Crystal & Space group & Method & Splitting of the top two valence bands [eV] \\
\hline
BaCaPuO6 & P-31c & r²SCAN & 0.00 \\
MgGaAlF6 & P312 & r²SCAN & 2.59 \\